Simulation summary

Within r²SCAN on HSE06 geometries, the magnesium-carbon pair (Mg$_{B}$–C$_{B}$) in cubic BN (charge +1, spin 1/2, about Cs symmetry, nucleus: B with 4 N at 1.53 to 1.57 Å, 1.53 Å from the atom with the most spin, mean of 2 alike) is found to have a nuclear quadrupole coupling constant of ¹¹B of 0.30 MHz and a Voronoi spin population of the atom of -0.003 electrons.